crystal & symmetry & system & functional & remark & result \\
\hline
HfZrO4 & Pc, No. 7 & Sc_{Hf}-H_{i} complex, polar orthorhombic phase, Hf and Zr in alternate (001) planes, charge +1, spin 1/2, about C1 symmetry, nucleus: O with 2 Hf at 2.02 to 2.23 Å and 1 Zr at 2.17 Å, 2.57 Å from the atom with the most spin & HSE06 hybrid DFT & - & isotropic ¹⁷O HFCC -15.8 MHz; ¹⁷O anisotropic HFCC A_aniso (A∥ = A_iso + 2A_aniso) -15.9 MHz; ¹⁷O quadrupolar coupling constant CQ 2.00 MHz; EFG asymmetry parameter η 0.86; net spin within the atom's Voronoi cell 0.091 electrons; s contribution to the site's PAW-sphere spin magnetisation 0.003 electrons \\
monoclinic HfO2 & P21/c, No. 14 & S_{O}-Sn_{Hf} complex, charge +1, spin 1/2, on the O site with 3 Hf at a mean 2.08 Å, about C1 symmetry, nucleus: O with 4 Hf at 2.15 to 2.24 Å, 2.84 Å from the atom with the most spin & PBEsol on HSE06 geometries & this charge is never the stable one & isotropic ¹⁷O HFCC -8.74 MHz; ¹⁷O anisotropic HFCC A_aniso (A∥ = A_iso + 2A_aniso) -7.42 MHz; ¹⁷O quadrupolar coupling constant CQ -0.64 MHz; net spin within the atom's Voronoi cell 0.049 electrons \\
monoclinic ZrO2 & P21/c, No. 14 & C_{O}-Mg_{Zr} complex, charge 0, spin 1, on the O site with 3 Zr at a mean 2.09 Å, about C1 symmetry, nucleus: O with 3 Zr at 2.03 to 2.13 Å, 2.76 Å from the atom with the most spin & HSE06 hybrid DFT & - & isotropic ¹⁷O HFCC -7.24 MHz; ¹⁷O anisotropic HFCC A_aniso (A∥ = A_iso + 2A_aniso) -2.69 MHz; net spin within the atom's Voronoi cell 0.037 electrons; s contribution to the site's PAW-sphere spin magnetisation 0.002 electrons; atomic p spin population ρp (PAW sphere) 0.024 electrons \\
B1 MgO & - & Na_{Mg}-v_{Mg} complex, charge +1, spin 2, about C2v symmetry, nucleus: O with 6 Mg at 2.07 to 2.14 Å, 2.81 Å from the atom with the most spin, mean of 2 alike & HSE06 hybrid DFT & - & isotropic ¹⁷O HFCC -1.76 MHz; ¹⁷O anisotropic HFCC A_aniso (A∥ = A_iso + 2A_aniso) -2.70 MHz; ¹⁷O quadrupolar coupling constant CQ -1.16 MHz; EFG asymmetry parameter η 0.42; net spin within the atom's Voronoi cell 0.061 electrons; s contribution to the site's PAW-sphere spin magnetisation 0.001 electrons \\
α-Al2O3 & R-3c, No. 167 & point defect Ag_{Al}, charge -1, spin 1/2, about C1 symmetry, nucleus: O with 3 Al at 1.79 to 1.92 Å and 1 Ag at 2.31 Å, 2.31 Å from the atom with the most spin & HSE06 hybrid DFT & - & isotropic ¹⁷O HFCC -3.74 MHz; ¹⁷O anisotropic HFCC A_aniso (A∥ = A_iso + 2A_aniso) -3.62 MHz; ¹⁷O quadrupolar coupling constant CQ 2.87 MHz; EFG asymmetry parameter η 0.68; net spin within the atom's Voronoi cell 0.016 electrons; s contribution to the site's PAW-sphere spin magnetisation 0.001 electrons \\
Si2N2O & Cmc21, No. 36 & C_{N}-O_{N} complex, charge +1, spin 1/2, about C1 symmetry, nucleus: O with 3 Si at 1.76 to 1.80 Å, part of the defect, 2.8 Å from the atom with the most spin & r2SCAN on HSE06 geometries & in a test radical the isotropic part was over 25% off the all-electron value & isotropic ¹⁷O HFCC 2.26 MHz; ¹⁷O anisotropic HFCC A_aniso (A∥ = A_iso + 2A_aniso) 0.17 MHz \\
α-quartz GeO2 & - & point defect Y_{Ge}, charge +1, spin 1, about C1 symmetry, nucleus: O with 1 Ge at 1.70 Å and 1 Y at 2.01 Å, 3.03 Å from the atom with the most spin & DD-PBE0 on HSE06 geometries & a lower, rearranged state exists; the ground state is unsure & isotropic ¹⁷O HFCC -1.40 MHz; ¹⁷O anisotropic HFCC A_aniso (A∥ = A_iso + 2A_aniso) -1.36 MHz; ¹⁷O quadrupolar coupling constant CQ -5.36 MHz; net spin within the atom's Voronoi cell 0.013 electrons \\
HfSiO4 & I41/amd, No. 141 & P_{Si}-Y_{Hf} complex, charge +1, spin 1/2, about Cs symmetry, nucleus: O with 1 Si at 1.63 Å and 2 Hf at 2.13 to 2.26 Å, 2.7 Å from the atom with the most spin, mean of 2 alike & PBEsol on HSE06 geometries & - & isotropic ¹⁷O HFCC -2.65 MHz; ¹⁷O anisotropic HFCC A_aniso (A∥ = A_iso + 2A_aniso) -7.71 MHz; ¹⁷O quadrupolar coupling constant CQ -2.35 MHz; net spin within the atom's Voronoi cell 0.048 electrons \\